First-principles data

When Cd4SnSe5 (I4/mmm, #139) (+2% uniaxial strain along [110], other dimensions held) is calculated with DFT-r2SCAN, the lowest optical-branch frequency at the BZ center (negative for an imaginary mode) is 28.61 cm^-1.

When Li2SrTe2 (P-3m1, #164) is calculated with PET-OMat-S (machine-learned potential), the lowest optical-branch frequency at the BZ center (negative for an imaginary mode) is 70.64 cm^-1.

We ran DFT-r2SCAN on AlB2-type yttrium disilicide and found that its lowest optical-branch frequency at the BZ center (negative for an imaginary mode) is 130.1 cm^-1.

We ran SevenNet-0 (machine-learned potential) on GaAsO4 (I41/amd) and found that its lowest optical-branch frequency at the BZ center (negative for an imaginary mode) is 53.72 cm^-1.

When CdTl2SiSe4 (I-42m, #121) is calculated with SOGGA11 (remark: doubtful: it relaxed to a cell whose proportions differ from the given one's by over 8%), the lowest optical-branch frequency at the BZ center (negative for an imaginary mode) is -72.82 cm^-1, the ⟨ε∞⟩ is 5.293 and the mean long-wavelength refractive index is 2.301.

When BaSrAu2 (P4/mmm) is calculated with PET-OMat-S (machine-learned potential), the lowest optical-branch frequency at the BZ center (negative for an imaginary mode) is 47.32 cm^-1.

We ran DFT-PBEsol on CaHfPt2Al (I-4m2, #119) and found that its lowest optical-branch frequency at the BZ center (negative for an imaginary mode) is 92.77 cm^-1, its 300 K lattice-scattering resistivity in the basal plane is 37.87 micro-ohm cm, its c-axis resistivity due to electron-phonon scattering at 300 K is 47.12 micro-ohm cm, its total EPC strength λ is 0.479 and its electron mean free path at 300 K is 3.849 nm.

When Na2AcLuSe4 (P2/m) is calculated with MACE-MPA-0+D3(BJ) (machine-learned potential), the lowest optical-branch frequency at the BZ center (negative for an imaginary mode) is 49.20 cm^-1.

We ran DFT-r2SCAN on MgZn2Te3 (Imm2) and found that its lowest optical-branch frequency at the BZ center (negative for an imaginary mode) is 54.46 cm^-1.

We ran DFT-r2SCAN on MgZn5S3Se3 (P3m1, #156) (+1.2% biaxial strain in the (0001) plane) and found that its lowest optical-branch frequency at the BZ center (negative for an imaginary mode) is 33.55 cm^-1, its ⟨ε∞⟩ is 5.512, its mean long-wavelength refractive index is 2.348 and its signed birefringence (nε − nω) is -0.029.

We ran DFT-PBEsol on CuAl2-type In2Cu and found that its lowest optical-branch frequency at the BZ center (negative for an imaginary mode) is 73.53 cm^-1.

We ran DFT-PBEsol on B2NP (R3m) (+1.5% biaxial strain in the (0001) plane, other dimensions held) and found that its lowest optical-branch frequency at the BZ center (negative for an imaginary mode) is 190.2 cm^-1.